First-principles data

- Sr7Nb6O21 (R-3): r2SCAN rigidity modulus 73.4 GPa, Young's modulus of elasticity 188 GPa, Poisson's ratio 0.28, theoretical density 5.54 g/cc, bulk modulus B 142 GPa, universal anisotropy 0.09
- Ti5RhGa2 (I4/mmm): r2SCAN rigidity modulus 54.5 GPa, Young's modulus of elasticity 144 GPa, Poisson's ratio 0.33, theoretical density 6.43 g/cc, bulk modulus B 137 GPa, universal anisotropy 0.59